Computed values

## subsurface nitrogen occupying an interstitial position in Si-terminated tetragonal WSi2(112), N adlayer at 4.8 at./nm² (4 at./cell), most weakly held atom buried at its energetically preferred site 2.15–4.3 Å down, rest of the layer still on the surface
BEEF-vdW on rescaled rev-vdW-DF2 geometries results
remark: the same calculation in rev-vdW-DF2 missed its lab check on pure metals
energy relative to N on the surface: 3.17 eV

## interstitial N impurity in the subsurface of Ir(211) (stepped), N adlayer at 5.5 at./nm² (4 at./cell), most weakly held atom buried at its energetically preferred site 2.15–4.3 Å down, rest of the layer still on the surface
BEEF-vdW on rescaled rev-vdW-DF2 geometries results
remark: the same calculation in rev-vdW-DF2 missed its lab check on pure metals; reference state: metastable, as a structure with two adatoms bonded lies lower
energy relative to N on the surface: 2.57 eV